Task: estimate the VASP (PBE) result for NV⁻ in 3C-SiC (cap: Ge, side: Sn, back: Sn) at strain ε = (−2, 0, 0)%.
Answer: D 1866 MHz, E 93.5 MHz, C-13 Fermi contact constant A<sub>FC</sub> at C1 134 MHz and ¹³C dipolar hyperfine coupling b at C1 15.7 MHz